monoclinic HfLi<sub>2</sub>AgAuHg (Pm), 1:1 superlattice by HISS -> calculated energy band gap 0.00 eV
tetragonal LaNb<sub>2</sub>Si<sub>2</sub>C (P4/mmm) by PBEsol+DMFT -> maximum PM-phase persistent d-shell moment 0.136 μ_B, largest instantaneous d-shell moment m<sub>inst</sub> 1.697 μ_B, effective mass enhancement 1.095
orthorhombic ordered AlSe<sub>0.5</sub>S<sub>0.5</sub> (Cmmm), 1:1 superlattice by TASK -> CBM effective mass 0.45 m_e
fluorite-type SnO<sub>2</sub> (Fm-3m) by rev-vdW-DF2 -> Hill-averaged Poisson ratio 0.373; vs experiment: SnO2 (P42/mnm): Poisson's ratio 0.29 (298 K)
cubic CuAl (Pm-3m) by PBEsol -> ΔH<sub>f</sub> -0.16 eV per atom; vs experiment: CuAl (C2/m): formation enthalpy -9.8 kcal/mol (298 K)
SiGe (P21), 4 + 4 superlattice by PBEsol -> mean atomic volume 19.1 Å3/atom
Hf4GaGe (P4/nbm), 1 + 1 superlattice by r2SCAN -> mean atomic volume 19.3 Å3/atom
MoTe2F (R-3m) by LDA -> calculated energy band gap 0.00 eV
tetragonal BaWNiAs<sub>2</sub> (I-4m2) by PBEsol+DMFT -> calculated energy band gap 0.00 eV
RbKBa2P2 (P-4m2), 2 + 2 superlattice by HSE06 -> mean atomic volume 38.1 Å3/atom
BaSrC4 (Cm), 1 + 1 superlattice by rSCAN (remark: doubtful) -> orientationally averaged effective hole mass (harmonic average) 2.825 m_e
triclinic RbKH<sub>2</sub>S<sub>2</sub>O<sub>6</sub> (P1), 1:1 superlattice by MACE-MPA-0+D3(BJ) (machine-learned potential) -> arithmetic mean of the Voigt and Reuss shear moduli 11.73 GPa, Young's modulus E in the Hill approximation 29.71 GPa, Γ-point frequency of the computational cell's topmost phonon branch 3013 cm^-1, Hill-averaged Poisson ratio 0.266, v<sub>L</sub> (polycrystal) 3.708 km s⁻¹, aggregate shear-wave velocity V<sub>S</sub> 2.094 km s⁻¹
orthorhombic ordered Sr<sub>1.5</sub>Ca<sub>1.5</sub>Zn (Pmma), 2:2 superlattice by SevenNet-l3i5 (machine-learned potential) -> bulk modulus K 14 GPa
tetragonal ordered Cd<sub>0.5</sub>Hg<sub>0.5</sub>Se (P4/mmm), 3:3 superlattice by HSE06 -> DOS near E<sub>F</sub> (about ±0.4 eV) 0.279 states/eV per atom
Na2ZnFeF6 (C2/m), 1 + 1 superlattice by PBEsol -> ΔH<sub>f</sub> -2.33 eV per atom
tetragonal Fe<sub>6</sub>Sc<sub>2</sub>N (P4/mmm) by PBEsol -> mean atomic volume 11.6 Å3/atom
cubic ScNi (Pm-3m) by r2SCAN -> DOS near E<sub>F</sub> (about ±0.4 eV) 0.635 states/eV per atom
Sr2CaIn2Sb4 (C2/m) by PBEsol -> mean atomic volume 31.0 Å3/atom
cubic TiIrRhZn (F-43m) by PBEsol (remark: doubtful: the average over energy may be far from the value at the Fermi level itself, and can even change the other way) -> DOS near E<sub>F</sub> (about ±0.4 eV) 0.250 states/eV per atom
hexagonal Hf<sub>6</sub>MnInBi (P-6) by r2SCAN -> mass density 12.70 g/cm³, ⟨d<sub>NN</sub>⟩ 2.815 angstrom, lattice parameter a 7.890 angstrom, unit-cell edge length c 3.516 angstrom, mean Hf–neighbor distance (2 nearest neighbors) 2.794 angstrom
trigonal Mg<sub>2</sub>LaSmCu<sub>4</sub> (P-3m1), 2:2 superlattice by PBEsol -> net magnetization 0.76 Bohr magnetons per atom
Am2O2BrCl (P21/m), 2 + 2 superlattice by r2SCAN -> largest single-site spin moment (m<sub>max</sub>) 6.022 μ_B
tetragonal Sr<sub>4</sub>SbBiO (I4mm) by r2SCAN -> mean atomic volume 31.5 Å3/atom
tetragonal Nb<sub>2</sub>WAl (P4/mmm) by HSE06 (remark: doubtful: it includes the strain energy of another functional's geometry) -> ΔH<sub>f</sub> -0.17 eV per atom
monoclinic Mo<sub>3</sub>WS<sub>4</sub>Se<sub>4</sub> (Pm) by LDA (remark: doubtful: it includes the strain energy of another functional's geometry) -> ΔH<sub>f</sub> -0.90 eV per atom
monoclinic Zn<sub>2</sub>SiGeP<sub>4</sub> (Pm), 1:1 superlattice by PBEsol -> ΔH<sub>f</sub> -0.16 eV per atom
Ti2MgZnGa2 (P-6m2), 1 + 1 superlattice by HSEsol -> DOS near E<sub>F</sub> (about ±0.4 eV) 0.324 states/eV per atom
orthorhombic Nb<sub>2</sub>Mo<sub>4</sub>Co<sub>3</sub>Ru<sub>3</sub> (Pmm2), 1:1 superlattice by MACE-MPA-0 (machine-learned potential) -> ΔH<sub>f</sub> 0.16 eV per atom
ZnSiO3 (R3c) by LAK -> median optical excitation energy 12.94 eV
cubic KRuO<sub>3</sub> (Pm-3m) by PBEsol -> ΔH<sub>f</sub> -1.28 eV per atom
trigonal CuNi (P-3m1), 4:4 superlattice by PBEsol -> mass density 9.351 g/cm³, ⟨d<sub>NN</sub>⟩ 2.463 angstrom, lattice parameter a 2.478 angstrom, unit-cell edge length c 16.33 angstrom, mean Ni–neighbor distance (12 nearest neighbors) 2.469 angstrom, mean Cu–neighbor distance (12 nearest neighbors) 2.501 angstrom
tetragonal Fe<sub>2</sub>RbSe<sub>2</sub> (I4/mmm) by PBEsol -> mean atomic volume 20.8 Å3/atom